Q: What does PBEsol give for Mn6RuPd (P-6m2)?
A: The average volume per atom is 11.3 A^3/atom.